Computed values

RPBE run on diffusion of the pair of substitutional Sn and a vacancy on Si sites in bulk fluorite NiSi2 (remark: not checked against measurements) finished: migration barrier = 1.29 eV
PBEsol on r2SCAN geometries run on VN [P-6m2], Li migration by the vacancy mechanism, on V's site, paired with a vacancy of V (remark: not checked against measurements; a structure wasn't relaxed in its final electronic state; activation energies built on it missed their lab check) finished: migration barrier (within the (001) plane) = 2.16 eV, upper bound on the migration barrier (in all three dimensions) = 3.32 eV, top of the highest hop in which the guest moves (above the lowest guest-vacancy pair) = 0.51 eV
DFT-r2SCAN run on molybdenum hemicarbide [Pbcn], vacancy-assisted Ag migration, on the Mo site, paired with a V_Mo, axes a < c < b (remark: not checked against measurements; activation energies built on it missed their lab check) finished: migration barrier (in all three dimensions) = 3.02 eV, top of the highest hop in which the guest moves (above the lowest guest-vacancy pair) = 1.30 eV
RPBE run on diffusion of the pair of substitutional Ta and a vacancy on Si sites along the coincidence interface of tetragonal MoSi2(110) with Ti-terminated TiN(111), matched at 4:9 surface cells, rotated by 0.1°, TiN strained by 0.9% and 0.6% (remark: the same calculation in r2SCAN missed its lab check; an idealized interface) finished: migration barrier (along [-111]) = 1.99 eV, migration barrier (in the plane, perpendicular to [-111]) = 1.99 eV, migration barrier in the easiest direction minus the bulk's = 0.83 eV
optB86b-vdW on r2SCAN geometries run on tungsten monocarbide [P-6m2], vacancy-assisted Ga migration, occupying the C lattice site, associated with a missing C atom (remark: not checked against measurements; activation energies built on it missed their lab check) finished: migration barrier (within the (001) plane) = 3.22 eV, upper bound on the migration barrier (in all three dimensions) = 5.85 eV, top of the highest hop in which the guest moves (above the lowest guest-vacancy pair) = 2.05 eV
DFT-r2SCAN run on diffusion of the pair of substitutional Zn and a vacancy on Al sites in bulk CsCl-type IrAl (remark: not checked against measurements) finished: migration barrier = 2.58 eV
RPBE on r2SCAN geometries run on tantalum disilicide [P6222], Rh interstitial migration (remark: not checked against measurements) finished: migration barrier (along [100]) = 1.82 eV, migration barrier (in all three dimensions) = 2.12 eV, solution energy at the highest saddle (against bulk Rh) = 3.90 eV
optB86b-vdW on r2SCAN geometries run on AlMo3 [Pm-3n], vacancy-assisted Pt migration, occupying the Mo lattice site, associated with a missing Mo atom (remark: not checked against measurements; an upper bound; activation energies built on it missed their lab check) finished: migration barrier (along [010]) = 3.32 eV, upper bound on the migration barrier (in all three dimensions) = 3.65 eV, top of the highest hop in which the guest moves (above the lowest guest-vacancy pair) = 2.62 eV
RPBE on r2SCAN geometries run on trimolybdenum silicide [Pm-3n], vacancy-assisted Ru migration, occupying the Mo lattice site, associated with a missing Mo atom (remark: not checked against measurements; an upper bound; activation energies built on it missed their lab check) finished: migration barrier (along [010]) = 2.77 eV, upper bound on the migration barrier (in all three dimensions) = 2.80 eV, top of the highest hop in which the guest moves (above the lowest guest-vacancy pair) = 2.19 eV
DFT-PBEsol run on diffusion of the pair of substitutional W and a vacancy on Al sites along the Σ5 (210)[001] symmetric tilt grain boundary in L12 Al3Sc (remark: not checked against measurements) finished: migration barrier (along [001]) = 1.41 eV, migration barrier (along [1-20]) = 1.96 eV, migration barrier in the easiest direction minus the bulk's = -0.82 eV, migration barrier in the easiest direction minus the bulk's, plus the segregation energy = -2.14 eV
DFT-r2SCAN run on zinc blende gallium monoarsenide, Pd interstitial migration, path: the lowest for long-range travel, charge 0 (remark: an unconfirmed saddle) finished: migration barrier = 0.12 eV
optB86b-vdW on r2SCAN geometries run on wolfram [Pm-3n], Li interstitial migration (remark: not checked against measurements; activation energies built on it missed their lab check) finished: migration barrier (in all three dimensions) = 0.27 eV
PBEsol on r2SCAN geometries run on niobium trialuminide [I4/mmm], vacancy-assisted W migration, initial configuration W on Al site plus V(Al), ground-state pair has W shifted to the Nb site (remark: not checked against measurements; an upper bound; activation energies built on it missed their lab check) finished: migration barrier (within the (001) plane) = 1.25 eV, upper bound on the migration barrier (in all three dimensions) = 1.80 eV, top of the highest hop in which the guest moves (above the lowest guest-vacancy pair) = 1.17 eV
optB86b-vdW on r2SCAN geometries run on N3Nb4 [I4/mmm], Zn interstitial migration (remark: not checked against measurements; a lower path may be missing) finished: migration barrier (within the (001) plane) = 3.70 eV, upper bound on the migration barrier (in all three dimensions) = 4.53 eV, solution energy at the highest saddle (against bulk Zn) = 7.14 eV
DFT-HSE06 run on CuAu-type As2GaIn, Ca interstitial migration, an ordered alloy, path: the lowest for long-range travel within one plane, charge +2 (remark: not checked against measurements) finished: migration barrier = 1.24 eV
DFT-HSE06 run on rutile germanium(IV) oxide [P42/mnm], diffusion of the Nb_Ge-Va_Ge complex, path: the lowest for long-range travel along one line, charge -3 (remark: not checked against measurements) finished: migration barrier = 4.25 eV
optB86b-vdW on r2SCAN geometries run on zirconium(III) nitride [Fm-3m], vacancy-assisted Sb migration, occupying the N lattice site, associated with a missing N atom (remark: not checked against measurements; activation energies built on it missed their lab check) finished: migration barrier (in all three dimensions) = 3.18 eV, top of the highest hop in which the guest moves (above the lowest guest-vacancy pair) = 2.72 eV
PBEsol on r2SCAN geometries run on molybdenum mononitride [Pnma], Fe interstitial migration, b < c < a (remark: not checked against measurements; the perfect host can distort, which makes this less sure) finished: migration barrier (along [010]) = 4.17 eV, upper bound on the migration barrier (in all three dimensions) = 4.71 eV, solution energy at the highest saddle (against bulk Fe) = 7.26 eV
optB86b-vdW on r2SCAN geometries run on iridium(IV) oxide [P42/mnm], vacancy-assisted Fe migration, occupying the Ir lattice site, associated with a missing Ir atom (remark: not checked against measurements; a saddle isn't fully relaxed; a lower path may be missing; activation energies built on it missed their lab check) finished: migration barrier (in all three dimensions) = 3.86 eV, top of the highest hop in which the guest moves (above the lowest guest-vacancy pair) = 2.15 eV
DFT-PBEsol run on diffusion of the pair of substitutional Mo and a vacancy on Ni sites along the Σ3 (111)[1-10] symmetric tilt grain boundary in CsCl-type NiAl (remark: not checked against measurements; a lower path may exist) finished: migration barrier (along [1-10]) = 2.82 eV, migration barrier (along [11-2]) = 2.82 eV, migration barrier in the easiest direction minus the bulk's = 0.21 eV, migration barrier in the easiest direction minus the bulk's, plus the segregation energy = -0.36 eV
DFT-HSE06 run on cubic Y2O3 [Ia-3], Ru migration by the interstitial mechanism, path: the lowest for long-range travel, charge +2 (remark: a change of spin could lower the barrier; not checked against measurements) finished: migration barrier = 3.16 eV, migration volume (positive if pressure raises the barrier) = 2.9 Å³
DFT-r2SCAN run on diffusion of the pair of substitutional Mn and a vacancy on Al sites along the (211) twin boundary in θ-CuAl2 (remark: not checked against measurements; may depend on the cell's width; a lower path may exist) finished: migration barrier (along [01-1]) = 0.84 eV, migration barrier (in the plane, perpendicular to [01-1]) = 0.84 eV, migration barrier in the easiest direction minus the bulk's = 0.01 eV, migration barrier in the easiest direction minus the bulk's, plus the segregation energy = -0.51 eV
DFT-r2SCAN run on AlOs [Pm-3m], vacancy-assisted Pt migration, occupying the Al lattice site, associated with a missing Al atom (remark: not checked against measurements; a lower, disordered structure isn't counted; an upper bound; activation energies built on it missed their lab check) finished: migration barrier (in all three dimensions) = 4.34 eV, top of the highest hop in which the guest moves (above the lowest guest-vacancy pair) = 1.67 eV
DFT-r2SCAN run on Ta2C [P-3m1], Ti migration by the interstitial mechanism (remark: not checked against measurements; a lower, disordered structure isn't counted) finished: migration barrier (within the (001) plane) = 2.26 eV, upper bound on the migration barrier (in all three dimensions) = 3.38 eV, solution energy at the highest saddle (against bulk Ti) = 9.29 eV